Calculated properties

[hybrid DFT (HSE06)] Sr5BaSSe3Te2 (Cm), uniaxial [100] strain of -2.4%, laterally clamped: average nearest-neighbor distance ⟨dNN⟩ = 3.114 Å, minimum distance from Ba to its nearest neighbors = 3.176 Å, distance from barium to the furthest atom in its first coordination sphere = 3.332 Å
[DFT (r2SCAN)] thortveitite (Sc2Si2O7) (C2/m), +3% biaxial strain in the (100) plane, other dimensions held: average nearest-neighbor distance ⟨dNN⟩ = 1.732 Å, minimum distance from O to its nearest neighbors = 1.620 Å, distance from oxygen to the furthest atom in its first coordination sphere = 1.654 Å
[DFT (r2SCAN)] SnMo5 (Cmmm), using the Ta5Sn cell parameters: average nearest-neighbor distance ⟨dNN⟩ = 2.819 Å, average first-shell bond length around the Mo site = 3.043 Å
[DFT (r2SCAN)] GaNiFe2 inverse Heusler alloy, using the Fe2NiSi cell parameters: average nearest-neighbor distance ⟨dNN⟩ = 2.435 Å, ⟨dNN⟩ (Ga site, 8-fold coordination) = 2.435 Å